First-principles data

Crystal, Symmetry, Functional, Remark, Magnetization M [μ_B/atom]
KFe2Al3Si2O10(OH)2, P1, DFT-r2SCAN, -, 0.00
monoclinic Sc6Sb5Se, C2/m, DFT-r2SCAN, -, 0.00
hR24-tungsten triboride, -, DFT-r2SCAN, -, 0.00
rhombohedral NaLaO2 (sodium lanthanum oxide), R-3m, DFT-HSE06, -, 0.00
SrCa4(PO4)3F, P63, DFT-r2SCAN, -, 0.00
FeCoSi2, P21, DFT-r2SCAN, -, 0.26
Ti2NbPb, P4/mmm, DFT-r2SCAN, -, 0.00
MgHgO2, R-3m, r2SCAN+U, -, 0.00
trigonal Bi4As2Se3, P-3m1, optB86b-vdW, -, 0.00
orthorhombic Mn5B6, Cmmm, revTPSS, the magnetic order is undecided, 0.00
orthorhombic Sc3Se4, Cmmm, DFT-r2SCAN, -, 0.00
orthorhombic GdScO3 (gadolinium scandium oxide), Pnma, DFT-r2SCAN, -, 0.00